Crystal & Case & Functional & Remark & Vertical emission energy if radiative (electron capture at charge +4) [eV] \\
\hline
A-type La2O3 & C at the La position (C_La), net spin moment: 3 μB for charge +4, 2 μB for charge +3, metastable defect configuration for charge +3 & HSE & it has rearranged away from the named sites; the same atoms are lower as another defect; the spin is unsure; such energies were too low in their lab check & 3.71 \\